When tetragonal CeMnAsO in No. 129 is calculated with DFT (r2SCAN), the energy separation to the next valence band of the same spin is 0.75 eV.